Simulation summary

formula	space group	system	functional	remark	result
ZnPdMgBa	R3m, no. 160	In_Mg center, 1/8 substitution	HISS	-	mean density of states in a window of roughly ±0.4 eV centred on EF 0.457 states/eV per atom
Co6Ir6MoNb3	Imm2, no. 44	-	DFT (PBEsol)	-	mean density of states in a window of roughly ±0.4 eV centred on EF 0.798 states/eV per atom; spin polarization P close to the Fermi level -0.65 %; highest spin moment of any atom 0.169 Bohr magnetons; alloy formation enthalpy from the P-6m2 parent compounds Mo2Ir3Co3 and Nb2Ir3Co3 -0.428 meV atom⁻¹
Ga2YSb	P4/mmm, no. 123	Sn_Sb center, 1/8 substitution	HSE06 hybrid DFT	-	mean density of states in a window of roughly ±0.4 eV centred on EF 0.322 states/eV per atom
TiAu2	I4/mmm	-	r2SCAN+D3(BJ)	-	mean density of states in a window of roughly ±0.4 eV centred on EF 0.496 states/eV per atom; spin polarization P close to the Fermi level 42.24 %; highest spin moment of any atom 0.471 Bohr magnetons
AgTa2F12	P-1, no. 2	-	rev-vdW-DF2	-	mean density of states in a window of roughly ±0.4 eV centred on EF 0.221 states/eV per atom
Zr8C4N3O	R-3m, no. 166	-	DFT (PBEsol)	-	mean density of states in a window of roughly ±0.4 eV centred on EF 0.263 states/eV per atom
Mn4VZr	F-43m, no. 216	neutral Va_V center, cell size N_atoms = 24	r2SCAN meta-GGA	doubtful	mean density of states in a window of roughly ±0.4 eV centred on EF 0.920 states/eV per atom; spin polarization P close to the Fermi level -9.48 %; M_tot per cell 27.3 Bohr magnetons; highest spin moment of any atom 2.710 Bohr magnetons
Al5NbTi4	Cm, no. 8	Cd_Al center (next to 6 Al, 2 Nb and 4 Ti), 1/15 substitution	HISS	-	mean density of states in a window of roughly ±0.4 eV centred on EF 0.487 states/eV per atom
HfSnS2Te2	P3m1	Cl substituting for Te (site 4 of 4), 1 in 12	rVV10	-	mean density of states in a window of roughly ±0.4 eV centred on EF 0.367 states/eV per atom
MoTa2S5Se	Cm, no. 8	-	r2SCAN+D3(BJ)	-	mean density of states in a window of roughly ±0.4 eV centred on EF 0.552 states/eV per atom; Voigt–Reuss–Hill shear modulus 34.99 GPa; aggregate Young's modulus Y (VRH) 86.51 GPa; νH 0.236
Mg2FeCo3	R-3m	-	HSE06 hybrid DFT	-	mean density of states in a window of roughly ±0.4 eV centred on EF 0.258 states/eV per atom; spin polarization P close to the Fermi level 2.32 %; highest spin moment of any atom 3.345 Bohr magnetons
CuCoAc2O6	C2/m, no. 12	-	BEEF-vdW	-	mean density of states in a window of roughly ±0.4 eV centred on EF 0.602 states/eV per atom; spin polarization P close to the Fermi level -60.49 %; highest spin moment of any atom 0.969 Bohr magnetons